DFT results

formula, space group, system, functional, remark, result, observed
HgCdTe2 (100) [zincblende (110)]/Mg2Sn (110) interface, -, -, r2SCAN+rVV10, -, interfacial work of separation 1.07 J m-2; shortest distance across the interface 2.80 Å; interface dipole 0.202 eV, -
Ca2Cu3Ga6, "P-62m, hexagonal", -, r²SCAN, -, crystallographic density D_x 5.75 g/cm3; energy relative to the most stable decomposition products 36 meV/atom; cohesive energy of the solid 3.34 eV per atom; total DOS at the Fermi energy 0.31 per eV per atom, -
"MgAl2Se4 (0001)/Si (111) interface, fit 2", -, -, r2SCAN+rVV10, -, shortest distance across the interface 3.38 Å, -
Ni3Sn4 (001)/In6WO12 (11-20) interface, -, -, r2SCAN+rVV10, this method failed a lab check: work of separation, interfacial work of separation 1.25 J m-2, -
film of HfS2 (0001) on Bi2Te2Se (0001), -, -, r2SCAN+rVV10 with HSE06 band edges, -, VBO (HfS2 relative to Bi2Te2Se) -1.44 eV; CBO (HfS2 relative to Bi2Te2Se) 0.113 eV, -
P63/mmc Ti(0001) on R-3m YOF(0001), -, -, r2SCAN+rVV10, this method failed a lab check: work of separation, interfacial work of separation 0.915 J m-2, -
Pbam PbZrO3(011) on 6H SiC(10-10), -, -, r2SCAN+rVV10 with HSE06 band edges, -, VBO (PbZrO3 relative to SiC) -1.31 eV; CBO (PbZrO3 relative to SiC) -0.691 eV, -
CdBeS2, "Pna2_1, orthorhombic", -, HSE06, -, calculated energy gap 3.60 eV, -
cubic HfO2 (110)/cubic CuI (110) interface, -, -, r2SCAN+rVV10, -, interfacial work of separation 0.636 J m-2; shortest distance across the interface 1.84 Å; interface dipole -2.38 eV, -
Ag (111) contact to Ag3PSe4 (010), -, -, r2SCAN+rVV10 with HSE06 band edges, this method failed a lab check: a barrier's change between two metals on one substrate, φ_Bn 0.301 eV; φ_Bp 1.03 eV, -
1L-MoSTe/1L-HfSeS, -, -, r2SCAN+rVV10 with HSE06 band edges, "unreliable, as it has next to no gap", CBO (MoSTe relative to HfSeS) 1.32 eV, -
Zr3Bi on an a-HfO2 substrate, -, -, r²SCAN, a learned potential made the glass, work function of the separated electrode 3.47 eV; unrelaxed interfacial separation energy per unit area 2.09 J m-2, -
NdMg2 (110) contact to SiC (110) (F-43m), -, -, r2SCAN+rVV10 with HSE06 band edges, this method failed a lab check: a barrier's change between two metals on one substrate; 4f levels left out, φ_Bn 0.735 eV; φ_Bp 1.49 eV, -
zinc-blende GaN, F-43m, (110) surface, r2SCAN+rVV10, -, ionization potential 5.97 eV, GaN (P63mc): ionisation energy = 7.5 eV (p-type; sum of electron affinity and band gap)
"Immm V3B4(001) on Pnnm FeSe2(010), fit 3", -, -, r2SCAN+rVV10, -, shortest distance across the interface 2.37 Å; interface dipole -0.544 eV, -
V3Ge (100)/Si2CN4 (100) interface, -, -, r2SCAN+rVV10, this method failed a lab check: work of separation, interfacial work of separation 2.39 J m-2, -
film of BaAl2O4 (0001) on AlN (10-10), -, -, r2SCAN+rVV10 with HSE06 band edges, -, VBO (BaAl2O4 relative to AlN) -1.08 eV; CBO (BaAl2O4 relative to AlN) -1.09 eV, -
Co2FeAl (110)/MnSb (10-10) interface, -, -, r2SCAN+rVV10, -, interfacial work of separation 2.50 J m-2; shortest distance across the interface 2.48 Å; work function difference (Co2FeAl minus MnSb) 0.146 eV, -
P63/mmc Ta2AlC(0001) on Cmcm ZrTe5(010), -, -, r2SCAN+rVV10, -, interfacial work of separation 2.07 J m-2; shortest distance across the interface 2.70 Å; work function difference (Ta2AlC minus ZrTe5) 0.689 eV, -
"cubic TaN (100)/Mg (10-11) interface, fit 3", -, -, r2SCAN+rVV10, -, interfacial work of separation 1.66 J m-2; shortest distance across the interface 2.20 Å; work function difference (TaN minus Mg) -0.814 eV, -
Ru on amorphous HfO2, -, -, r2SCAN with HSE06 band edges, a learned potential made the glass; doubtful, φ_Bp 3.40 eV, -
Nb4O5, "Cmmm, orthorhombic", -, r²SCAN, -, crystallographic density D_x 6.76 g/cm3; energy relative to the most stable decomposition products 32 meV/atom; cohesive energy of the solid 6.83 eV per atom; total DOS at the Fermi energy 0.24 per eV per atom, -
film of InP (110) on Na2HgO2 (110), -, -, r2SCAN+rVV10 with HSE06 band edges, -, VBO (InP relative to Na2HgO2) 2.55 eV; CBO (InP relative to Na2HgO2) 1.14 eV, -
Sn(100) on SnO(001) (litharge structure), -, -, r2SCAN+rVV10, this method failed a lab check: a work of adhesion's change between two substrates, interfacial work of separation 0.370 J m-2; work of adhesion (limited to the metal's work of cohesion) 0.365 J m-2; contact angle 113 deg, -
1L-CaFI/1L-ZrSe2, -, -, r2SCAN+rVV10 with HSE06 band edges, this method failed a lab check: barrier for holes, VBO (ZrSe2 relative to CaFI) 1.04 eV, -
CuNbTe2, "P2_1/m, monoclinic", -, r²SCAN, -, total magnetic moment per atom 0.00 μB/atom, -
1L-MoxW1−xS2 (x = 0.5)/1L-WTe2, -, -, r2SCAN+rVV10 with HSE06 band edges, -, CBO (Mo0.5W0.5S2 relative to WTe2) -0.365 eV, -
film of Ba2PbO4 (001) on SiO2 (001) (P4_12_12), -, -, r2SCAN+rVV10 with HSE06 band edges, -, VBO (Ba2PbO4 relative to SiO2) 1.41 eV; CBO (Ba2PbO4 relative to SiO2) -3.73 eV, -
Li2CeP2 (0001)/rhombohedral InSe (0001) interface, -, -, r2SCAN+rVV10, -, interfacial work of separation 0.395 J m-2; shortest distance across the interface 2.64 Å; interface dipole -0.652 eV, -
HfPdSn (110)/ZnTe (110) interface, -, -, r2SCAN+rVV10, -, interfacial work of separation 1.90 J m-2; shortest distance across the interface 2.61 Å; interface dipole 0.475 eV, -
Hf3Ir on an a-ZrO2 substrate, -, -, r2SCAN with HSE06 band edges, a learned potential made the glass; doubtful, φ_Bp 4.26 eV, -
CuZn (110)/Ta-terminated Ta2N (10−11) (ε-Fe2N type) interface, -, -, r2SCAN+rVV10, -, interfacial work of separation 3.80 J m-2; work of adhesion (limited to the metal's work of cohesion) 3.23 J m-2; contact angle 0 deg; interface spacing 1.69 Å, -